clean Cu(111), surface Cu atom (bonded to 9 Cu, and to B and Cl of the adsorbate; 0.1 Å above the adsorbate-free surface's top heavy atom; one of 3 alike) beside intact adsorbed BCl3, surface coverage 1.14 nm⁻²; r²SCAN ΔSCF on r²SCAN+rVV10 geometries (remark: its lab check passed, but had no case like this); binding energy of the Cu 2p3/2 photoemission line (zero at the Fermi level, calibrated using one measured line): 932.79 eV; XPS chemical shift of Cu 2p3/2 from the substrate component: -0.01 eV; initial-state Cu 2p3/2 chemical shift referenced to the substrate signal: 0.03 eV; final-state (screening) contribution to the Cu 2p3/2 binding energy shift from the substrate line: -0.04 eV